r2SCAN+rVV10 predicts that polar orthorhombic (Pca21) ZrO2 with Al on 6.25% of the cation sites and compensating vacancies on 1.56% of the O sites, with the dopants filling adjacent cation planes in turn, normal to the polar phase's b axis (stress-free, Zr30Al2O63 cell, uniform polarization reversal through the tetragonal structure) (remark: this method missed its lab check; the path passes a structure below both polar states; real films switch at far lower fields) has a homogeneous-switching coercive field from the path's steepest slope, forward of 5.7 MV/cm and a backward intrinsic coercive field (maximum-slope estimate from the switching path) of 8.6 MV/cm.
LDA gives cation–anion codoped Pca2₁ Hf$_{0.5}$Zr$_{0.5}$O$_2$ (La on 3.12% of cation sites, H on 1.56% of anion sites) (zero stress, single Zr$_{16}$Hf$_{15}$LaO$_{63}$H SQS, homogeneous polarization switching via Pbcm, O ions crossing the cation planes) (remark: the same calculation in r2SCAN+rVV10 missed its lab check; real films switch at far lower fields) a homogeneous-switching coercive field from the path's steepest slope, forward of 17.3 MV/cm and a backward intrinsic coercive field (maximum-slope estimate from the switching path) of 17.3 MV/cm.